Computed values

r2SCAN+rVV10 run on trigonal F₆H₈N₂Sn (space group P-3m1) finished: hole effective mass in the ab plane = 13 m₀, hole effective mass along the c axis = 12 m₀
r2SCAN run on tetragonal MgSr₂Zn₂ (space group P4/mbm) finished: magnitude of the Mg quadrupole coupling constant = 3.93 MHz, highest Mg NQR frequency = 1.18 MHz, EFG tensor eigenvalue Vzz for Zn = 3.47 ×10²¹ V/m², zinc electric field gradient (EFG) asymmetry parameter = 0.53, magnitude of the Zn quadrupole coupling constant = 10.2 MHz, highest Zn NQR frequency = 2.93 MHz
r2SCAN run on orthorhombic Au₃BaGa₂ (space group Cmcm) finished: formation energy = -0.6 eV per atom
r2SCAN run on tetragonal AgAl₂LaPd (space group P4/nmm) finished: interband ε2 at 3 eV = 5.4, interband ε2 at 5 eV = 7.1